Simulation summary

Br5 Cd1 Cl1 Rb1 Y1 [#1]
functional: PBEsol
static k value: 7

Ag5 Ca1 [#216]
functional: HSE06
formation energy from the elements: -0.2 eV/atom

Br6 Cu2 Sn1 [#148], under 8 GPa pressure
functional: rVV10
softest optical mode frequency at q = 0 (negative if unstable): 33.39 cm⁻¹

Al2 Be2 N3 P3 Si2 [#1]
functional: PBEsol
average volume per atom: 13 Å^3/atom